First-principles data

Formula, Symmetry, System, Functional, Remark, Result
free-standing (001) nanosheet of β-Ga2O3 (C2/m) containing 6 layers of cations, -, "2×1 slab with HF adsorbed on both sides, 2 per 37 Å² on each, indexed to a 12.2 × 3.0 × 5.8 Å cell", r2SCAN+rVV10, not checked against measurements; sensitive to the arrangement of H; the k-mesh can miss a band edge, ionization energy averaged over both surfaces 8.59 eV; electron affinity χ (two-surface average) 5.32 eV; calculated band gap (counting any surface states) 3.27 eV
ZnSe, -, Mo_{i}, r2SCAN with HSE06 band edges, a lower state may be missing; less sure for a partly filled d or f shell; the host's gap may be too narrow, transition level ε(1+/2+) measured from the VBM 1.31 eV; transition level ε(1+/2+) measured down from the CBM 1.11 eV; transition level ε(0/1+) measured from the VBM 2.06 eV; transition level ε(0/1+) measured down from the CBM 0.36 eV
hydrogenated amorphous carbon with 36 atomic percent hydrogen (simulated as C96H54), -, "reaction C=C + H2O → C(OH)-CH of one molecule with one C=C bond, lowest located in a site search for this bond type", r2SCAN on r2SCAN+rVV10 geometries, "barely checked against measurements; the glass is a bond-switching model; probably about 0.2 eV too low, to judge by coupled cluster on molecules", reaction barrier measured from the free molecule and the empty glass 1.65 eV
InGaZnO4 in the amorphous state, -, "96 O atoms, defect-free quenched configuration #2", r2SCAN, not checked against measurements; a learned potential made the glass, "initial-state O 1s core-electron binding energy (CEBE) relative to the mean of all O atoms, averaged across the 9 with bonds to 2 Ga and 1 Zn -0.04 eV; initial-state O 1s core-electron binding energy (CEBE) relative to the mean of all O atoms, averaged across the 5 with bonds to 1 Ga and 2 Zn -0.16 eV; initial-state O 1s core-electron binding energy (CEBE) relative to the mean of all O atoms, averaged across the 6 with bonds to 2 In and 1 Ga -0.13 eV; initial-state O 1s core-level shift (CLS) averaged over the 12 sites bonded to 2 In, 1 Ga and 1 Zn and referenced to the mean binding energy of all O sites 0.29 eV; initial-state O 1s core-electron binding energy (CEBE) relative to the mean of all O atoms, averaged across the 5 with bonds to 2 In and 1 Zn -0.47 eV; average initial-state O 1s binding energy shift of the 3 atoms coordinated by 3 In, relative to the average over all O atoms -0.23 eV"
GaN, -, "Al_{Ga}, defect charge q = 0, n_def = 1 × 10^20 cm^-3, orientation-averaged", r2SCAN + T-matrix and Boltzmann transport, this method missed its lab check, lattice thermal conductivity at 300 K with a boundary scattering length of 20 nm 18.4 W m-1 K-1; lattice thermal conductivity at 300 K with a boundary scattering length of 100 nm 45.3 W m-1 K-1; lattice thermal conductivity at 300 K with a boundary scattering length of 1000 nm 98.4 W m-1 K-1
clean ruthenium (0001) surface, -, "reaction Hf(OtBu)4 → C16H35HfO4* + H* (by C-H scission; Hf(OtBu)4 = tetrakis(tert-butoxo)hafnium) at a full inhibitor layer of trimethoxy(propyl)silane (bound by Si(nPr)(OMe)3 → SiC6H15O3* + ½ H2; 1.9 per nm²), less one molecule per cell,, supercell area 1.57 nm², p_gas = 10 Pa", transition-state theory on rev-vdW-DF2//r2SCAN+rVV10, not checked against measurements; assumes that the H is carried off; with estimated vibrations, "log10 of the net turnover frequency in s⁻¹ at 150 °C, neglecting competing reactions -0.6; log10 of the net turnover frequency in s⁻¹ at 250 °C, neglecting competing reactions -1.6; log10 of the net turnover frequency in s⁻¹ at 350 °C, neglecting competing reactions -2.2"
bare TiN(100), -, "surface N atom (bonded to 5 Ti, and to Hf of the adsorbate; 0.1 Å above the adsorbate-free surface's top heavy atom) beside the adsorbed product of the step Hf(NMe2)4 → Hf(NMe2)3* + NMe2*, coverage 0.86 per nm²", r2SCAN ΔSCF on r2SCAN+rVV10 geometries, "its lab check passed, but had no case like this; the program warned about the relaxation's electronic state; the product may have lower forms", "Fermi-referenced N 1s XPS binding energy calibrated to a single measured peak 397.51 eV; binding energy offset of the nitrogen 1s photoemission peak from the substrate's own peak 0.29 eV; N 1s core-level shift excluding final-state screening, relative to the same line of the substrate 0.24 eV; screening component of the substrate-referenced nitrogen 1s binding-energy shift 0.05 eV"
rutile cell of 16 TiO2 formula units with 2 Ti replaced with Al and 1 O atom removed, -, "+2% biaxially strained (101) film, most stable arrangement identified, space group P1, axes as in ideal rutile, single-domain state at constant strain and 0 K", LDA, "the same calculation in r2SCAN+rVV10 missed its lab check; the rutile cell can't hold a distortion that may lower it; for one orientation of the dopants; seems to include a switch that may be irreversible; the cell is polar, so this may be a frozen ferroelectric's response; r2SCAN+rVV10 missed a lab check of how strain shifts anatase's soft mode; undoped rutile TiO2 comes out much too soft", through-thickness polarization induced by a 1 MV/cm field (polarity with the stronger response) 26.11 μC/cm²; out-of-plane Wst at 1 MV/cm (softer field polarity) 4.82 J/cm³
clean tungsten (110) surface, -, "reaction [C7H18NSi]* + Hf(NMe2)4 → NMe2* + [C7H18NSi]Hf(NMe2)3* (Hf(NMe2)4 = tetrakis(dimethylamido)hafnium) at a full inhibitor layer of (diethylamino)trimethylsilane (bound by SiMe3(NEt2) → SiC7H18N* + ½ H2; 2.0 per nm²), lateral cell area: 1.48 nm²", rev-vdW-DF2//r2SCAN+rVV10, not checked against measurements, ΔE_rxn (separated reactants → adsorbed products) 0.36 eV
gaseous ZnEt2(py), -, name: diethyl(pyridine)zinc, ωB97M-V//ωB97X-D3(BJ), -, C 2p character of the added electron's orbital in the geometry-optimised anion 70 %; N 2p character of the added electron's orbital in the geometry-optimised anion 25 %; fraction of the excess-electron orbital not spanned by the occupied free-atom shells at the anion equilibrium geometry 5 %; excess-electron orbital RMS radius (optimised anion) 2.0 angstrom
gaseous GeMeCl2, -, name: dichloro(methyl)germanium, ωB97X-D3(BJ), -, Ge–C separation 1.957 angstrom; central atom–ligand distance d(Ge–Cl) 2.156 angstrom; C–Ge–Cl angle 108 °; ∠Cl–Ge–Cl 107 °
an isolated pair of neutral Pd and Ba atoms, -, "lowest electronic state found, classical scattering by the repulsive part of the potential, by centre-of-mass energy", scalar-relativistic PBE0, not checked against measurements, momentum-transfer cross section at 100 eV 5.21 Å²; momentum-transfer cross section at 300 eV 3.49 Å²; momentum-transfer cross section at 1000 eV 2.03 Å²; momentum-transfer cross section at 3000 eV 1.10 Å²
"Zr(NEtMe)4 adsorbed on Si0.5Ge0.5(100)-(2×1), with one H on each dimer atom", -, "molecular adsorption, coverage 0.41 nm⁻²", r2SCAN+rVV10, one random arrangement of the alloy, "Bader charge on the adsorbate (net, positive for electron loss) -0.01 e; shift in the local vacuum level above the surface upon adsorption -0.15 eV"
clean monoclinic HfO2(-111), -, "ordered monolayer of the thiol C12H10S (R-SH → RS* + H*, R = biphenyl-4-yl, H* on a surface anion)", r2SCAN+rVV10 on rev-vdW-DF2 geometries, "not checked against measurements; a small difference, which magnifies errors; at one density or more, protons moved, so the layer isn't quite the equation's product", energy change per molecule added on taking the packing density from 2.29 to 4.58 per nm² (negative if energy is released) -0.9 eV
Si–Si bond oxidation by H2O2 in water (Si(SiH3)(SnH3)(OH)-SiH3 cluster model of SiGeSn), -, "3 extra explicit waters, c(etchant) = 1 mol/L, oxidation in one step", ωB97M-V/C-PCM//B3LYP-D4, "this method missed its lab check; a lower path may exist; probably too high, as this functional overestimates saddles with a long O-O bond", "Gibbs energy of activation at 25 °C taken as the largest increase from the reactants or any preceding minimum 142.9 kJ mol⁻¹; log₁₀(k_TST/s⁻¹) per bond (25 °C, [etchant] = 1 M) -12.2"
4H-SiC, P63mc, "Ge on Si's site next to a vacancy of C, 4H polytype, charge +1, spin 1/2, on the hexagonal site of Si and the quasi-cubic site of C, about Cs symmetry, nucleus: Si with 3 C at 1.84 to 1.89 Å, 3.27 Å from the atom with the most spin", DD-PBE0 on HSE06 geometries, the isotropic part lacks core polarization, isotropic hyperfine constant a(²⁹Si) -88.4 MHz; ²⁹Si anisotropic HFCC A_aniso (A∥ = A_iso + 2A_aniso) -13.5 MHz
interstitial H in amorphous In-Zn oxide (In:Zn = 1:5), -, mean over sites, HSE06 + transition-state theory with r2SCAN prefactors, a learned potential made the glass; not checked against measurements; only 9 of 24 sites gave a value; a larger cell would probably lower r2SCAN's barrier at most sites, "log10(k/s⁻¹) for the lowest-barrier M–H → hydroxyl conversion at 100 °C, q = -1 -0.8; log10(k/s⁻¹) for the lowest-barrier M–H → hydroxyl conversion at 250 °C, q = -1 3.1; log10(k/s⁻¹) for the lowest-barrier M–H → hydroxyl conversion at 400 °C, q = -1 5.4"
extra Al atom in PSG with P:Si = 1:8, -, "q = +3 e, Fermi level in mid-gap, arithmetic mean over the global-minimum sites of the cells", HSE06 on r2SCAN geometries, not checked against measurements; the glass is a bond-switching model, solution energy relative to an isolated Al atom -1.57 eV
the aqueous cleavage of the Si-H bond of SiH(SiH3)2-H (a cluster model of silicon) by two HF, -, "3 further explicit waters, etchant at 1 mol/L, its parts already together, associative path", ωB97M-V/SMD//B3LYP-D4, this method missed its lab check, "Gibbs free energy of the reactant complex relative to the separated reactants at 25 °C 31.5 kJ mol⁻¹; Gibbs activation energy ΔG‡ of TS1 measured from the separate reactants (4 H transfers with formation of the Si-F bond, 25 °C) 92.5 kJ mol⁻¹; ΔGIM relative to the sum of the isolated reactants (adduct intermediate, T = 25 °C) 92.0 kJ mol⁻¹; G_rel of the product complex (25 °C, reference: infinitely separated reactants) -27.5 kJ mol⁻¹"
gaseous CH3C(O)CHCO, -, -, ωB97M-V//ωB97X-D3(BJ), not checked against measurements, adiabatic IP 9.48 eV
Si, -, "(Sn_{Si} + v_{Si}) complex, charge -1, spin 1/2, about C2h symmetry, nucleus: Si with 4 Si at 2.36 to 2.38 Å, 6.69 Å from the atom with the most spin, mean of 2 alike", HSE06, sensitive to the k-mesh; the isotropic part lacks core polarization, ²⁹Si HFC Axx (principal value of smallest magnitude) 4.10 MHz; median-magnitude eigenvalue of A(²⁹Si) 4.26 MHz; largest-magnitude principal value of the ²⁹Si hyperfine tensor 5.91 MHz
"Pca2₁ HfO2 with 3.12% Ba on cation sites, compensated by vacancies on 1.56% of O sites", -, "(111) thin film under +1% biaxial strain, one quasirandom Hf31BaO63 supercell", r2SCAN+rVV10, not checked against measurements, "average low-frequency dielectric constant at constant strain 22.1; static relative permittivity εr along the film normal at constant strain 21.4; direction-averaged optical permittivity 4.70; ε11^S (static, a = long axis) 19.8; ε22^S (static) 23.4; static dielectric constant parallel to the polarization axis c at constant strain 23.2"
"Si28B6P4O75 glass (a borophosphosilicate with Si, B and P in the atomic proportions 14:3:2)", -, "reaction Si-O + H2 → Si-H + H-O of one molecule with one Si-O bond, one site chosen for a low-lying TS, d(Si–O) = 1.6 Å, ∠Si–O–Si = 149°, 4 O on the attacked Si, 2 Si on the leaving O", r2SCAN+rVV10, not checked against measurements; the glass is a bond-switching model, initial-state energy (molecule next to the bond) referenced to the free gas and the bare glass 0.12 eV
a free-standing (101) film of 6 cation layers cut from tetragonal (P42/nmc) HfO2, -, "indexed on a 3.6 × 3.6 × 5.2 Å cell, bare, doped with 2 La for Hf and 1 O vacancy per 45 Å² cell, dopants in the middle layers", r2SCAN+rVV10, not checked against measurements; includes the doped film's leaving its phase; the k-mesh can miss a band edge, ionization energy of the surface with the higher vacuum level 6.91 eV; ionisation energy on the lower-vacuum-level side 6.43 eV; electron affinity χ on the side with the higher vacuum level 2.61 eV; electron affinity (EA) on the lower-vacuum-level side 2.13 eV; calculated band gap (counting any surface states) 4.30 eV
HfSiO4, I41/amd, "vacancy of O next to a vacancy of O, charge +1, spin 1/2, about C2v symmetry, nucleus: O with 1 Si at 1.66 Å and 2 Hf at 2.13 to 2.28 Å, 1.66 Å from the atom with the most spin, mean of 2 alike", HSE06, -, ¹⁷O principal hyperfine coupling constant (smallest in magnitude) 1.95 MHz; intermediate-magnitude principal value of the ¹⁷O hyperfine tensor 2.54 MHz; ¹⁷O principal hyperfine coupling constant (largest in magnitude) -13.6 MHz; core spin-polarisation contribution to A_iso(¹⁷O) 4.11 MHz
reactant complex of the gas-phase protolysis Co(acac)2 + N2H4 → Co(NH2NH)(acac) + Hacac, -, "quartet; Hacac: acetylacetone (enol), acac: acetylacetonate", ωB97X-D3(BJ), -, H–O distance (bond formed in the reaction) 2.19 angstrom; hydrogen-oxygen bond order from Mayer analysis for the bond that the reaction forms 0.03
amorphous Ta2O5 (4.7 OH per nm²) that has undergone O-H* + MoO2Cl2 → O-MoO2Cl* + HCl, -, "reaction MoO2Cl* + H2 → MoHO2* + HCl, supercell area 1.27 nm², p_gas = 10 Pa", transition-state theory on ωB97M-V//r2SCAN+rVV10, not checked against measurements; one patch of a glass that a learned potential made; the precursor's own reaction is doubtful; the reference surface relaxed to a lower form; the slab has a lower form, "log10 of the net turnover frequency in s⁻¹ at 150 °C, neglecting competing reactions -15.7; log10 of the net turnover frequency in s⁻¹ at 250 °C, neglecting competing reactions -12.3; log10 of the net turnover frequency in s⁻¹ at 350 °C, neglecting competing reactions -10.0; log10 of the net turnover frequency in s⁻¹ at 450 °C, neglecting competing reactions -8.3"
"a 4-atom Ta cluster on hydroxylated α-Al2O3(0001), with 15.3 bridging OH per nm²", -, unreacted with the surface, HSE06+D3(BJ)//r2SCAN+rVV10, the same calculation in r2SCAN+rVV10 missed its lab check; rests on an intact structure that is metastable against reacting with the surface; the flat form isn't level, energy of the heaped or upright form less the flat-lying form -0.61 eV
Cu3Al, Pmmn, "0.2 at.% excess Al, with the a axis shorter than b", r2SCAN + dilute-defect thermodynamics, this method missed its lab check on diffusion in compounds; a lower path may exist, "Arrhenius activation energy of Da for the Al antisite-vacancy pair at 300 °C, including defect formation and migration 1.77 eV; effective diffusion activation energy parallel to a at 300 °C, divacancy mechanism, including formation and migration terms 3.52 eV"
the aqueous equilibrium [WO4]²⁻ + C2H5NO2 ⇌ [WO3(C2H4NO2)(OH)]²⁻, -, "ligand, in any protonation state: glycinate", ωB97M-V/SMD//B3LYP-D4 with no outer waters, "not checked against measurements, and ωB97M-V/SMD's mean absolute error on binding constants is 8.1 log units", log_10 K (25 °C) -0.5; standard Gibbs free energy of reaction at 25 °C 3.0 kJ mol⁻¹
post-abstraction complex for MoCl5 + SiCl3 → MoCl4 + SiCl4 (gas phase), -, triplet spin state, PW6B95-D3(BJ)//ωB97X-D3(BJ), not checked against measurements, 298 K enthalpy referenced to the isolated reactants -280.3 kJ mol⁻¹
the aqueous cleavage of the Ge-O bond of GeCl2(OH)-OGeH3 (a cluster model of GeO2) by water, -, "3 further explicit waters, in pure water, associative path", ωB97M-V/SMD//B3LYP-D4, this method missed its lab check; the change with temperature is unreliable, Gibbs energy of activation at 80 °C taken as the largest increase from the reactants or any preceding minimum 38.3 kJ mol⁻¹; log10 of the pseudo-first-order Eyring rate constant per bond in s⁻¹ at 80 °C in pure water 7.2; Gibbs energy of activation at 160 °C taken as the largest increase from the reactants or any preceding minimum 52.3 kJ mol⁻¹; log10 of the pseudo-first-order Eyring rate constant per bond in s⁻¹ at 160 °C in pure water 6.7